| Compound | Space group | System | Theory | Result | measured |
|---|---|---|---|---|---|
| CrNbN2 | Fd-3m | - | PBEsol | average DOS within approximately ±0.4 eV of the Fermi level 0.515 states/eV per atom; spin polarisation near the Fermi level 14.78 %; Voigt–Reuss–Hill shear modulus 119.4 GPa; Hill-averaged Young's modulus 316.5 GPa; highest spin magnetic moment among all atomic sites 1.912 Bohr magnetons; configurational energy (P4/mmm ordering taken as zero) 12.80 meV/atom | - |
| rutile GeO2 | P42/mnm | +2% biaxial strain in the (100) plane | HSE06@PBE | calculated direct band gap 2.564 eV | unstrained GeO2 (rutile, P42/mnm): band gap 4.68 eV |
| KNaFe4As4 | Cmmm | spins ferromagnetic | PBEsol | net magnetization 0.30 Bohr magnetons per atom | - |
| ZrW3Si2Ge2 | Pmm2 | constrained to the ZrTi3Si2Ge2 lattice | PBEsol | average nearest-neighbour interatomic distance 2.639 angstrom; average W-site bond length (12 nearest neighbors) 2.841 angstrom | - |